Calculated properties

When Hg$_{4}$As$_{2}$S (P4/mmm) is calculated with DFT-LDA, the DOS near E$_{F}$ (about ±0.2 eV) is 0.472 states/eV per atom. When CaPbS2 (R-3m) is calculated with SevenNet-0 (machine-learned potential), the formation energy per atom is -1.33 eV per atom. We ran GGA-PBE on CsSrI$_{3}$ (cesium strontium iodide) (P1) (remark: doubtful) and found that its reciprocal of the direction-averaged inverse hole effective mass is 1.562 mₑ. When RbF (Fm-3m) (on the lattice of CsF) is calculated with GGA-PBE (remark: without LO-TO splitting), the maximum zone-center phonon frequency (no LO-TO splitting) is 59 cm⁻¹. Experimentally, unstrained RbF (NaCl structure, Fm-3m) has a zone-centre TO phonon of 163 cm⁻¹ (80 K, inelastic neutron scattering).